DFT results

According to LDA, HfSi (hafnium monosilicide) (space group Cmmm, No. 65) has a density of states within about 0.2 eV of the Fermi level of 0.421 states/eV per atom and a mean Fermi velocity of 5.334 10⁵ m/s.